DFT results

## SnGa3Ni4La2 in P-4m2
r²SCAN results
electrons per atom (filled shells, Ga 4s): 1.2
band centre from the Fermi level (filled shells, Ga 4s): -6.60 eV
electrons per atom (filled shells, Ga 4p): 2.3
band centre from the Fermi level (filled shells, Ga 4p): -2.68 eV
electrons per atom (filled shells, Sn 5s): 1.3
band centre from the Fermi level (filled shells, Sn 5s): -7.75 eV

## ScLaTe3 in Pnma
r2SCAN+rVV10 results
electrons per atom (filled shells, La 5d): 1.9
electrons per atom (filled shells, La 4f): 0.2
band centre from the valence band top (filled shells, La 4f): -1.65 eV
electrons per atom (filled shells, Sc 3d): 1.7
band centre from the valence band top (filled shells, Sc 3d): -2.48 eV
electrons per atom (filled shells, Te 5s): 1.7